DFT results

At the DFT (PBEsol) level, the (331) face of titanium mononitride in No. 225 (unreconstructed, vicinal to Ti-terminated (111), lowest-energy step-edge termination (PBEsol, midway chemical potentials), least-coordinated atom Ti with 3 neighbours, 0.67 excess N atoms per period relative to bulk and terraces) (remark: not checked against measurements) shows a surface energy per unit area (chemical potentials midway between the pure elements' limits) of 3.22 J/m².